Simulation summary

| Formula | Symmetry | Theory | Result |
|---|---|---|---|
| Ba5GaRh2O11 | Pnma | DFT (r2SCAN) | occupation n_5p per Ba atom 5.9; centroid of the occupied Ba 5p PDOS (E_VBM = 0) -11.61 eV; occupation n_4s per Ga atom 0.4; centroid of the occupied Ga 4s PDOS (E_VBM = 0) -6.14 eV; occupation n_4p per Ga atom 0.8; centroid of the occupied Ga 4p PDOS (E_VBM = 0) -3.81 eV |
| Ba2Cu2CoAmO7 | Pmm2 | r²SCAN+U | occupation n_6d per Am atom 1.3; EF-referenced center of mass of the occupied Am 6d partial DOS -4.51 eV; occupation n_5f per Am atom 6.1; EF-referenced center of mass of the occupied Am 5f partial DOS -1.12 eV; occupation n_2p per O atom 5.1; EF-referenced center of mass of the occupied O 2p partial DOS -3.29 eV |